{"compound": "the gas-phase dissociative electron attachment e⁻ + SiMe2(NEt2) → SiMe2⁻ + NEt2", "method": "PBE0-D3(BJ)//ωB97X-D3(BJ)", "remark": "not checked against measurements", "thermochemical threshold Eth(0 K) [eV]": 2.38}
{"compound": "gas-phase dissociative electron attachment e⁻ + Ru(EtCp)(dmpd) → Ru(EtCp)⁻ + dmpd", "system": "dmpd: 2,4-dimethylpentadienyl", "method": "r2SCAN-D4//ωB97X-D3(BJ)", "remark": "not checked against measurements; a ground state's spin is unsure", "thermochemical threshold Eth(0 K) [eV]": 4.44}
{"compound": "the gas-phase dissociative ionization e⁻ + In(CH2Ph)Cl2 → InCl2⁺ + CH2Ph + 2 e⁻", "method": "PBE0-D3(BJ)//ωB97X-D3(BJ)", "remark": "not checked against measurements", "thermochemical threshold Eth(0 K) [eV]": 10.19}
{"compound": "the gas-phase dissociative electron attachment e⁻ + SnMe2(OMe) → SnMe(OMe) + CH3⁻", "method": "ωB97M-V//ωB97X-D3(BJ)", "remark": "not checked against measurements", "thermochemical threshold Eth(0 K) [eV]": 1.20}
{"compound": "the gas-phase ion-pair formation e⁻ + MgCl(NMe2) → MgCl⁺ + NMe2⁻ + e⁻", "method": "r2SCAN-D4//ωB97X-D3(BJ)", "remark": "not checked against measurements", "thermochemical threshold Eth(0 K) [eV]": 9.93}
{"compound": "InH⁺ + OH⁻ channel in the electron-impact ion-pair dissociation of gas-phase InH(OH)", "method": "ωB97M-V//ωB97X-D3(BJ)", "remark": "not checked against measurements", "thermochemical threshold Eth(0 K) [eV]": 8.73}
{"compound": "the gas-phase dissociative ionization e⁻ + BF3(NH3) → BF3⁺ + NH3 + 2 e⁻", "method": "B2GP-PLYP-D3(BJ)//ωB97X-D3(BJ)", "remark": "not checked against measurements", "thermochemical threshold Eth(0 K) [eV]": 16.27}
{"compound": "Fe(PF3)⁺ + PF3⁻ channel in the electron-impact ion-pair dissociation of gas-phase Fe(PF3)2", "method": "PBE0-D3(BJ)//ωB97X-D3(BJ)", "remark": "not checked against measurements", "thermochemical threshold Eth(0 K) [eV]": 7.82}
{"compound": "I⁺ fragment ion production via e⁻ + FeI2 → FeI + I⁺ + 2e⁻ in the gas phase", "method": "r2SCAN-D4//ωB97X-D3(BJ)", "remark": "not checked against measurements; includes a large, rough spin-orbit shift; a ground state's spin is unsure", "thermochemical threshold Eth(0 K) [eV]": 13.82}
{"compound": "gas-phase dissociative electron attachment e⁻ + Ti(iPr)(OMe)3 → Ti(iPr)(OMe)2⁻ + OCH3", "method": "PBE0-D3(BJ)//ωB97X-D3(BJ)", "remark": "not checked against measurements; a ground state's spin is unsure", "thermochemical threshold Eth(0 K) [eV]": 4.04}
{"compound": "the gas-phase dissociative ionization e⁻ + BEtCl2 → BEtCl + Cl⁺ + 2 e⁻", "method": "B2GP-PLYP-D3(BJ)//ωB97X-D3(BJ)", "remark": "not checked against measurements", "thermochemical threshold Eth(0 K) [eV]": 18.04}
{"compound": "the gas-phase dissociative electron attachment e⁻ + Zn(OH)(iPr-amd) → Zn(OH) + iPr-amd⁻", "system": "iPr-amd: N,N'-diisopropylacetamidinato", "method": "PBE0-D3(BJ)//ωB97X-D3(BJ)", "remark": "not checked against measurements", "thermochemical threshold Eth(0 K) [eV]": 1.83}
{"compound": "reaction Ni(PF3)(g) + e⁻ → Ni⁺(g) + PF3⁻(g) + e⁻", "method": "B2GP-PLYP-D3(BJ)//ωB97X-D3(BJ)", "remark": "not checked against measurements", "thermochemical threshold Eth(0 K) [eV]": 10.43}
{"compound": "gas-phase ion-pair dissociation e⁻ + BCl2(PH3) → BCl(PH3)⁺ + Cl⁻ + e⁻", "method": "ωB97M-V//ωB97X-D3(BJ)", "remark": "not checked against measurements", "thermochemical threshold Eth(0 K) [eV]": 7.72}
{"compound": "gas-phase dissociative ionization e⁻ + Rh(hfac)(C2H4)2 → Rh(hfac)(C2H4)⁺ + C2H4 + 2 e⁻", "system": "hfac: hexafluoroacetylacetonato", "method": "ωB97M-V//ωB97X-D3(BJ)", "remark": "not checked against measurements", "thermochemical threshold Eth(0 K) [eV]": 9.57}
{"compound": "gas-phase dissociative electron attachment e⁻ + NiCl2(SMe2) → NiCl(SMe2) + Cl⁻", "method": "B2GP-PLYP-D3(BJ)//ωB97X-D3(BJ)", "remark": "not checked against measurements", "thermochemical threshold Eth(0 K) [eV]": -0.92}
{"compound": "gas-phase negative ion formation via e⁻ + SiF2I2 → SiF2I⁻ + I", "method": "CCSD(T)//ωB97X-D3(BJ)", "remark": "not checked against measurements", "thermochemical threshold Eth(0 K) [eV]": 0.27}
{"compound": "gas-phase dissociative ionization e⁻ + EtCpH → C7H9⁺ (SMILES C[CH]C1=CC=CC1) + H + 2 e⁻", "system": "parent molecule: 1-ethylcyclopentadiene", "method": "r2SCAN-D4//ωB97X-D3(BJ)", "thermochemical threshold Eth(0 K) [eV]": 9.64}
{"compound": "gas-phase ion-pair formation e⁻ + SbCl2(OEt) → SbCl2⁻ + OEt⁺ (rearranged) + e⁻", "method": "ωB97M-V//ωB97X-D3(BJ)", "remark": "not checked against measurements; a ground state's spin is unsure", "thermochemical threshold Eth(0 K) [eV]": 7.44}
{"compound": "gas-phase dissociative electron attachment e⁻ + HfCl2(NMe2) → HfCl2⁻ + NMe2", "method": "PBE0-D3(BJ)//ωB97X-D3(BJ)", "remark": "not checked against measurements", "thermochemical threshold Eth(0 K) [eV]": 2.82}
{"compound": "Cl⁺ fragment ion production via e⁻ + RuCl2(CO) → RuCl(CO) + Cl⁺ + 2e⁻ in the gas phase", "method": "ωB97M-V//ωB97X-D3(BJ)", "remark": "not checked against measurements; a ground state's spin is unsure", "thermochemical threshold Eth(0 K) [eV]": 16.39}
{"compound": "electron-impact ion-pair formation from gas-phase Ni(CO) giving CO⁺ + Ni⁻", "method": "PBE0-D3(BJ)//ωB97X-D3(BJ)", "remark": "not checked against measurements; the double hybrid and the other functionals disagree", "thermochemical threshold Eth(0 K) [eV]": 14.36}
{"compound": "Cl⁺ fragment ion production via e⁻ + BCl(NH3) → B(NH3) + Cl⁺ + 2e⁻ in the gas phase", "method": "B2GP-PLYP-D3(BJ)//ωB97X-D3(BJ)", "remark": "not checked against measurements", "thermochemical threshold Eth(0 K) [eV]": 17.73}
{"compound": "the gas-phase dissociative electron attachment e⁻ + B(OiPr)2 → B(OiPr) + OiPr⁻", "method": "CCSD(T)//ωB97X-D3(BJ)", "remark": "not checked against measurements", "thermochemical threshold Eth(0 K) [eV]": 1.83}
{"compound": "the gas-phase dissociative electron attachment e⁻ + NbO2Br → NbO2⁻ + Br", "method": "B2GP-PLYP-D3(BJ)//ωB97X-D3(BJ)", "remark": "not checked against measurements", "thermochemical threshold Eth(0 K) [eV]": 2.53}
{"compound": "dissociative electron ionisation of an isolated GeCl3 molecule into GeCl2⁺, atomic chlorine and 2 outgoing electrons", "method": "B2GP-PLYP-D3(BJ)//ωB97X-D3(BJ)", "remark": "not checked against measurements", "thermochemical threshold Eth(0 K) [eV]": 11.99}
{"compound": "gas-phase dissociative ionization e⁻ + c-C4HF7 → C4HF6 (SMILES F[C]1C(F)C(F)(F)C1(F)F) + F⁺ + 2 e⁻", "system": "parent molecule: heptafluorocyclobutane", "method": "ωB97M-V//ωB97X-D3(BJ)", "thermochemical threshold Eth(0 K) [eV]": 22.36}
{"compound": "gas-phase dissociative ionization e⁻ + SnMeBr → SnMe⁺ + Br + 2 e⁻", "method": "CCSD(T)//ωB97X-D3(BJ)", "remark": "not checked against measurements", "thermochemical threshold Eth(0 K) [eV]": 10.19}
{"compound": "dissociative ionization of gaseous BH2(OH2) to BH2⁺ + H2O + 2e⁻ by electron impact", "method": "PBE0-D3(BJ)//ωB97X-D3(BJ)", "remark": "not checked against measurements; the neutral has a lower form", "thermochemical threshold Eth(0 K) [eV]": 9.09}
{"compound": "gas-phase ion-pair formation e⁻ + TiCpF → TiF⁺ + Cp⁻ + e⁻", "method": "ωB97M-V//ωB97X-D3(BJ)", "remark": "not checked against measurements; unsure, as CCSD(T) disagrees", "thermochemical threshold Eth(0 K) [eV]": 9.44}
{"compound": "O⁺ fragment ion production via e⁻ + GeOBr → GeBr + O⁺ + 2e⁻ in the gas phase", "method": "B2GP-PLYP-D3(BJ)//ωB97X-D3(BJ)", "remark": "not checked against measurements", "thermochemical threshold Eth(0 K) [eV]": 17.58}
{"compound": "gas-phase dissociative ionization e⁻ + Fe(C4H6)(CO)2 → Fe(CO)2 + 1,3-C4H6⁺ + 2 e⁻", "system": "ligand: butadiene", "method": "B2GP-PLYP-D3(BJ)//ωB97X-D3(BJ)", "remark": "not checked against measurements; a ground state's spin is unsure; spin-contaminated", "thermochemical threshold Eth(0 K) [eV]": 10.30}